Simulation summary

| Formula | Method | E$_{bind}$ [eV] |
|---|---|---|
| threefold-coordinated oxygen vacancy in a 5 nm HfO$_{2}$ film on 3 nm of SiO$_{2}$ | HSE06 | 0.000 |
| N$_{2}$ adsorbed on NaF(001) under −3% strain | CCSD(T) embedded in MP2 and periodic PBE-D3 | 0.0746 |